{"formula": "CoSi2(111) (bare, Si-Co-Si termination)", "case": "tetrakis(dimethylamido)hafnium adsorbed on a full inhibitor layer of (dimethylamino)trimethylsilane (bound by SiMe3(NMe2) → SiC5H14N* + H*; 2.7 per nm²), less one molecule per cell,, 10 Pa gas pressure, 1.10 nm² cell", "xc": "transition-state theory on r2SCAN+rVV10", "remark": "not checked against measurements; with estimated vibrations", "log10 of the equilibrium fractional coverage by the intact molecule, ignoring reactions (250 °C)": -4.8}
{"formula": "amorphous SiO2 with 4.1 OH per nm², carrying the product of O-H* + Ru(acac)2(CO)2 → O-Ru(acac)(CO)2* + Hacac", "case": "reaction Ru(acac)(CO)2* + H2 → RuH(CO)2* + Hacac, 10 Pa gas pressure, 1.45 nm² cell", "xc": "transition-state theory on optB88-vdW//r2SCAN+rVV10", "remark": "not checked against measurements; one patch of a glass that a learned potential made; the precursor's own reaction is doubtful; the slab has a lower form", "log10 of the net rate per site in s⁻¹, ignoring competing reactions (150 °C)": -3.1, "log10 of the net rate per site in s⁻¹, ignoring competing reactions (250 °C)": -2.1, "log10 of the net rate per site in s⁻¹, ignoring competing reactions (350 °C)": -0.8, "log10 of the net rate per site in s⁻¹, ignoring competing reactions (450 °C)": -0.1}
{"formula": "Cu (111), bare", "case": "reaction Ru(PhEt)(Et-chd) → Ru(PhEt)* + Et-chd* (Ru(PhEt)(Et-chd) = (1-ethyl-1,4-cyclohexadiene)(ethylbenzene)ruthenium) at a full inhibitor layer of acetic acid (bound by AcOH → C2H3O2* + ½ H2; 6.7 per nm²), 10 Pa gas pressure, 1.48 nm² cell", "xc": "transition-state theory on optB88-vdW//r2SCAN+rVV10", "remark": "not checked against measurements; a surface atom is drawn up, over an unknown barrier; from a constrained structure, not a true saddle; the final products' energy is unknown; with estimated vibrations", "log10 of the net rate per site in s⁻¹, ignoring competing reactions (150 °C)": -20.4, "log10 of the net rate per site in s⁻¹, ignoring competing reactions (250 °C)": -16.4, "log10 of the net rate per site in s⁻¹, ignoring competing reactions (350 °C)": -13.6}
{"formula": "4H-SiC(0001), with one H on each top Si atom", "case": "tetrakis(tert-butoxo)hafnium adsorbed, 1.56 nm² cell", "xc": "r2SCAN+rVV10", "remark": "on the hexagonally stacked one of this polytype's two terraces", "change in the cell's dipole moment on adsorption (positive if its positive end points outward) [e Å]": 0.02, "zero-point correction to the adsorption energy [eV]": 0.01, "harmonic entropy of adsorption (250 °C, 1 bar) [J/(mol K)]": -211}
{"formula": "clean (100) surface of TiN", "case": "RuO4 adsorbed on a full inhibitor layer of octylphosphonic acid (bound by OctPO3H2 → PC8H18O3* + ½ H2; 5.0 per nm²), 10 Pa gas pressure, 1.78 nm² cell", "xc": "transition-state theory on rev-vdW-DF2//r2SCAN+rVV10", "remark": "not checked against measurements; its electronic state is in doubt; with estimated vibrations", "log10 of the equilibrium fractional coverage by the intact molecule, ignoring reactions (250 °C)": 0.0}
{"formula": "hydroxylated (0001) surface of wurtzite ZnO with 5.6 bridging OH groups per nm²", "case": "reaction [C4H9S]* + MoO2Cl2 → Cl* + [C4H9S]MoO2Cl at a full inhibitor layer of butanethiol (bound by BuSH + OH* → C4H9S* + H2O; 5.5 per nm²), less one molecule per cell,, surface cell area 1.44 nm²", "xc": "HSE06-D3(BJ)//r2SCAN+rVV10", "remark": "not checked against measurements; in the adsorbed product the ligand only bridges to the surface; other bonds change too; the polar slab has an unscreened field", "reaction energy (from the separated reactants to the adsorbed products) [eV]": -0.80}
{"formula": "bare amorphous HfO2 surface", "case": "reaction [C6H5N]H* + Hf(NMe2)4 → [C6H5N]Hf(NMe2)3* + HNMe2 (Hf(NMe2)4 = tetrakis(dimethylamido)hafnium) at a full inhibitor layer of aniline (bound by aniline → C6H6N* + H*; 1.7 per nm²), 10 Pa gas pressure, 1.19 nm² cell", "xc": "transition-state theory on HSE06-D3(BJ)//r2SCAN+rVV10", "remark": "not checked against measurements; one patch of a glass that a learned potential made; with estimated vibrations", "Arrhenius activation energy of the reaction from the adsorbed state (250 °C) [eV]": 2.05, "log10 of the rate constant of the reaction from the adsorbed state in s⁻¹ (250 °C)": -6.6, "log10 of the reverse rate constant in s⁻¹ (250 °C)": 4.8, "log10 of the reaction probability per collision (250 °C)": -12.5}
{"formula": "Pt (111), bare", "case": "methoxo(methyl)bis(methylcyclopentadienyl)hafnium adsorbed, surface cell area 1.07 nm²", "xc": "optB88-vdW//r2SCAN+rVV10", "remark": "not checked against measurements; its electronic state is in doubt", "molecular adsorption energy (negative if bound) [eV]": -1.90}